crystal & space group & method & result \\
\hline
Hf2MnRu & P4/mmm & r2SCAN+SOC & orbital moment per Mn atom (M ∥ c) -0.032 μ_B; Mn orbital moment for magnetization along the a axis -0.047 μ_B \\
CaNiO3 & P6_3mc & r2SCAN+U & electron effective mass 3.00 mₑ \\
YZr7 & Fm-3m & r²SCAN & Fermi-level DOS projected onto Y 4d orbitals (per eV per Y atom) 0.81; Fermi-level DOS projected onto Zr 4d orbitals (per eV per Zr atom) 1.33 \\
Pt6Sn2B & C2/m & r²SCAN & R at λ = 450 nm 54 %; R at λ = 550 nm 55 %; R at λ = 633 nm 55 %; R at λ = 650 nm 55 % \\
Er3Pd7P4 & C2/m & r²SCAN & formation energy per atom -1.1 eV atom⁻¹ \\
LiNi2P3O10 & P21/m & r2SCAN+U shifted to the HSE06 gap & 589 nm refractive index for polarization 12° off the c-axis 1.69; refractive index at 589 nm in a direction 20° from the a axis 1.69; refractive index n along [010] at λ = 589 nm 1.70 \\
MgCr2Ir3 & P4/mmm & r²SCAN & Bader partial charge averaged over Mg sites 1.59 e; Bader partial charge averaged over Cr sites 1.02 e; Bader partial charge averaged over Ir sites -1.21 e \\
CuZn(SO4)2 & P2_1/c & r²SCAN & NN S–O separation 1.46 Å; NN Cu–O separation 1.91 Å; NN Zn–O separation 2.01 Å \\